First-principles data

With HSE06 hybrid DFT, we obtain for In substituting for W (site 1 of 4) in W4SSe7 (P3m1) (1 in 12) (remark: doubtful: the step to a band edge, which was taken from another method's bands, may not hold here) a computed energy gap between occupied and unoccupied states of 0.000 eV. Calculations on AlBNP (P-6m2) with PBE+D3(BJ) yield a computed energy gap between occupied and unoccupied states of 0.141 eV. Calculations on a substitutional Pb impurity at the Sn site in tin telluride (I4/mmm) (+1% biaxial strain in the (001) plane, 1/16 doping) with DFT (PBE) (remark: doubtful: the k-points may have missed a band edge, or a crossing of bands) yield a computed energy gap between occupied and unoccupied states of 0.131 eV. With PBE+D3(BJ), we obtain for a neutral P-site vacancy (site 2 of 2) in ordered InP0.75Sb0.25 (I-42m) (32-atom supercell) a computed energy gap between occupied and unoccupied states of 0.000 eV. Calculations on the neutral N self-interstitial in GeSiN2O (Cc) (30-atom supercell) with HSE06@PBE yield a computed energy gap between occupied and unoccupied states of 3.449 eV, a net spin magnetisation per cell of 1 Bohr magnetons and a largest local spin magnetic moment μ_spin of 0.326 Bohr magnetons. With DFT-LDA, we obtain for a substitutional Ni impurity at the Zn site in MgCdZnO3 (Cm) (1/6 substitution) a computed energy gap between occupied and unoccupied states of 0.000 eV. Calculations on a neutral H interstitial in SnSi2Ge3 (P3m1) (48-atom cell) with DFT-LDA yield a computed energy gap between occupied and unoccupied states of 0.000 eV. Calculations on a substitutional Ga impurity at the Cd site (site 1 of 5) in Cd5MgS2Se4 (P3m1) (doped with 20% gallium) with DFT (PBEsol) yield a computed energy gap between occupied and unoccupied states of 0.000 eV. Calculations on a substitutional N impurity at the O site (site 1 of 5) in magnesium pyroborate (P-1) (doped with 5% nitrogen) with PBE0@PBE yield a computed energy gap between occupied and unoccupied states of 3.925 eV, a net spin magnetisation per cell of 1 Bohr magnetons and a largest local spin magnetic moment μ_spin of 0.291 Bohr magnetons. With LAK, we obtain for ordered HfSe1.75Te0.25 (Pm) a computed energy gap between occupied and unoccupied states of 0.000 eV. Calculations on a neutral Ti-site vacancy in tetragonal lead titanate (P4mm) (30-atom supercell) with DFT (PBEsol) (remark: doubtful) yield a computed energy gap between occupied and unoccupied states of 0.402 eV. Calculations on a neutral In vacancy (site 4 of 4) in In2GaAs2Sb (P3m1) (36-atom cell) with HSE06 hybrid DFT (remark: doubtful: the step to a band edge, which was taken from another method's bands, may not hold here) yield a computed energy gap between occupied and unoccupied states of 0.000 eV. With HSE06@PBE, we obtain for neutral Al on the As site in ordered AlP0.8As0.2 (I-4) (40-atom supercell) a computed energy gap between occupied and unoccupied states of 0.684 eV, a net spin magnetisation per cell of 2 Bohr magnetons and a largest local spin magnetic moment μ_spin of 0.194 Bohr magnetons. Calculations on Br substituting for S in Ga4TeSe2S (P3m1) (1 in 4) with HSE03 yield a computed energy gap between occupied and unoccupied states of 0.000 eV. With DFT (PBEsol), we obtain for In6AsSb5 (P-4m2) a computed energy gap between occupied and unoccupied states of 0.000 eV. Calculations on neutral S on the Se site (site 4 of 5) in TiSn2SSe5 (P3m1) (36-atom supercell) with DFT-LDA yield a computed energy gap between occupied and unoccupied states of 0.000 eV.